* CaMgSi$_2$O$_6$ in the amorphous state, reaction Ca-O + H2 → Ca-H + H-O of one molecule with one Ca-O bond, a single bond of length 2.31 Å selected for low TS energy, target Ca bound to 6 O, departing O bound to 1 Si plus 2 Ca at 108° and 132° from the bond: PBE0-D3(BJ) on r2SCAN+rVV10 geometries (remark: a learned potential made the glass; the attacked bond doesn't fully break) theoretical zone-center band gap of the transition-state supercell 5.39 eV, theoretical supercell band gap at Γ in the product state 5.36 eV
* amorphous Si$_{28}$B$_6$P$_4$O$_{75}$ (BPSG, 3 B : 2 P : 14 Si), reaction Si-O + CH3OH → Si-OCH3 + H-O of one molecule with one Si-O bond, one bond chosen as representative, 1.62 Å long, coordination 4 O at the attacked Si and 2 Si at the leaving O, angle at that O 143°: r2SCAN+rVV10 (remark: the glass is a bond-switching model) theoretical band gap E$_g$ at Γ of the pristine host (no molecule present) 5.71 eV, theoretical zone-center band gap of the supercell with the intact molecule next to the reaction site 5.11 eV, theoretical zone-center band gap of the transition-state supercell 5.75 eV, theoretical supercell band gap at Γ in the product state 5.75 eV
* amorphous GeSe, reaction Ge-Se + NH3 → Ge-NH2 + H-Se of one molecule with one Ge-Se bond, at one 2.51 Å bond picked for a low product, with the attacked Ge bonded to 3 Se, and the leaving Se to 2 Ge at an angle of 101° to the bond: PBE0-D3(BJ) on r2SCAN+rVV10 geometries (remark: a learned potential made the glass; the attacked bond doesn't fully break) theoretical zone-center band gap of the transition-state supercell 2.00 eV, theoretical supercell band gap at Γ in the product state 1.73 eV
* GeO$_2$ in the amorphous state, reaction Ge-O + HBr → Ge-Br + H-O of one molecule with one Ge-O bond, one bond chosen as representative, 1.76 Å long, coordination 4 O at the attacked Ge and 2 Ge at the leaving O, angle at that O 116°: r2SCAN+rVV10 (remark: a learned potential made the glass; the highest of 2 saddles; the attacked bond doesn't fully break) theoretical zone-center band gap of the transition-state supercell 2.36 eV
* amorphous AlN, reaction Al-N + H2S → Al-SH + H-N of one molecule with one Al-N bond, at one 1.84 Å bond picked for a low transition state, with the attacked Al bonded to 4 N, and the leaving N to 4 Al at angles of 87°, 119° and 125° to the bond: PBE0-D3(BJ) on r2SCAN+rVV10 geometries (remark: a learned potential made the glass; the attacked bond doesn't fully break) theoretical zone-center band gap of the transition-state supercell 4.30 eV, theoretical supercell band gap at Γ in the product state 4.36 eV
* Al$_2$SiO$_5$ in the amorphous state, reaction Al-O + NH3 → Al-NH2 + H-O of one molecule with one Al-O bond, a single typical 1.8 Å bond between the attacked Al (bound to 4 O) and the leaving O (bound to 3 Al, angles to the bond 123° and 127°): PBE0-D3(BJ) on r2SCAN+rVV10 geometries (remark: a learned potential made the glass; the attacked bond doesn't fully break) theoretical zone-center band gap of the transition-state supercell 6.54 eV, theoretical supercell band gap at Γ in the product state 6.47 eV
* amorphous LaAlO3, reaction La-O + HBr → La-Br + H-O of one molecule with one La-O bond, at one 2.43 Å bond picked as typical, with the attacked La bonded to 8 O, and the leaving O to 4 La at angles of 103°, 105° and 110° to the bond: PBE0-D3(BJ) on r2SCAN+rVV10 geometries (remark: a learned potential made the glass; the molecule falls apart with no barrier; the attacked bond doesn't fully break) theoretical supercell band gap at Γ in the product state 5.97 eV
* non-crystalline SiC hydrogenated to 42 at.% H (cell formula Si$_{40}$C$_{44}$H$_{60}$), reaction Si-CH3 + HBr → Si-Br + CH4 of one molecule with one Si-CH3 bond, at one 1.89 Å bond picked as typical, with the attacked Si bonded to 3 C and 1 Si, and the leaving C to 3 H and 1 Si at angles of 107°, 107° and 119° to the bond: r2SCAN+rVV10 (remark: the glass is a bond-switching model) theoretical band gap E$_g$ at Γ of the pristine host (no molecule present) 3.24 eV, theoretical zone-center band gap of the supercell with the intact molecule next to the reaction site 3.24 eV, theoretical supercell band gap at Γ in the product state 3.04 eV
* ZnSnO$_3$ in the amorphous state, reaction Sn-O + NH3 → Sn-NH2 + H-O of one molecule with one Sn-O bond, one site chosen for a low-lying TS, bond length 1.96 Å, attacked Sn neighbors: 5 O, leaving O neighbors: 1 Sn + 2 Zn, angles to the bond: 110°, 112°: PBE0-D3(BJ) on r2SCAN+rVV10 geometries (remark: a learned potential made the glass) theoretical band gap E$_g$ at Γ of the pristine host (no molecule present) 3.13 eV, theoretical zone-center band gap of the supercell with the intact molecule next to the reaction site 3.20 eV
* amorphous SiO2 with one OH group to six Si (modelled as Si36O75H6), reaction Si-OH + H2S → Si-SH + H2O of one molecule with one Si-OH bond, at one 1.61 Å bond picked for a low transition state, with the attacked Si bonded to 4 O, and the leaving O to 1 H and 1 Si at an angle of 119° to the bond: PBE0-D3(BJ) on r2SCAN+rVV10 geometries (remark: the glass is a bond-switching model; the highest of 2 saddles) theoretical zone-center band gap of the transition-state supercell 6.07 eV
* MgSiO$_3$ in the amorphous state, reaction Mg-O + NH3 → Mg-NH2 + H-O of one molecule with one Mg-O bond, one representative site: d(Mg–O) = 2.09 Å, attacked Mg neighbors 5 O, leaving O neighbors 1 Si + 3 Mg, ∠Mg–O–X = 91°, 95°, 104° from this bond: PBE0-D3(BJ) on r2SCAN+rVV10 geometries (remark: a learned potential made the glass; a higher saddle may lie on the way) theoretical zone-center band gap of the transition-state supercell 6.03 eV
* SnO$_2$ in the amorphous state, reaction Sn-O + HBr → Sn-Br + H-O of one molecule with one Sn-O bond, a single typical 2.17 Å bond between the attacked Sn (bound to 6 O) and the leaving O (bound to 3 Sn, angles to the bond 101° and 106°): PBE0-D3(BJ) on r2SCAN+rVV10 geometries (remark: a learned potential made the glass) theoretical band gap E$_g$ at Γ of the pristine host (no molecule present) 3.08 eV
* amorphous Si-O-C network in which 9% of the atoms are C and none are H (model stoichiometry Si$_{42}$C$_{10}$O$_{64}$), reaction Si-O + H2S → Si-SH + H-O of one molecule with one Si-O bond, one bond chosen as representative, 1.63 Å long, coordination 4 O at the attacked Si and 2 Si at the leaving O, angle at that O 134°: PBE0-D3(BJ) on r2SCAN+rVV10 geometries (remark: the glass is a bond-switching model) theoretical band gap E$_g$ at Γ of the pristine host (no molecule present) 7.16 eV, theoretical zone-center band gap of the supercell with the intact molecule next to the reaction site 5.85 eV, theoretical zone-center band gap of the transition-state supercell 6.25 eV, theoretical supercell band gap at Γ in the product state 6.24 eV
* amorphous GeS2, reaction S-S + NH3 → S-NH2 + H-S of one molecule with one S-S bond, at one 2.02 Å bond picked as typical, with the attacked S bonded to 1 S and 1 Ge, and the leaving S to 1 S and 1 Ge at an angle of 105° to the bond: PBE0-D3(BJ) on r2SCAN+rVV10 geometries (remark: a learned potential made the glass) theoretical band gap E$_g$ at Γ of the pristine host (no molecule present) 3.00 eV, theoretical zone-center band gap of the supercell with the intact molecule next to the reaction site 3.01 eV, theoretical supercell band gap at Γ in the product state 3.03 eV
* Ta$_3$N$_5$ in the amorphous state, reaction Ta-N + CH3OH → Ta-OCH3 + H-N of one molecule with one Ta-N bond, at one representative 2.04 Å Ta–N bond, attacked Ta coordinated by 6 N, leaving N by 4 Ta at 99°, 112° and 127° to that bond: r2SCAN+rVV10 (remark: a learned potential made the glass) theoretical band gap E$_g$ at Γ of the pristine host (no molecule present) 1.62 eV
* amorphous La2O3, reaction La-O + HBr → La-Br + H-O of one molecule with one La-O bond, at one 2.53 Å bond picked for a low transition state, with the attacked La bonded to 6 O, and the leaving O to 4 La at angles of 98°, 106° and 139° to the bond: PBE0-D3(BJ) on r2SCAN+rVV10 geometries (remark: a learned potential made the glass; the molecule falls apart with no barrier; the attacked bond doesn't fully break) theoretical supercell band gap at Γ in the product state 5.70 eV